With r2SCAN meta-GGA, we obtain for intermetallic Mg₂Zr₂Ir₃ in R3̄m a mean atomic volume of 18.4 Å³ per atom.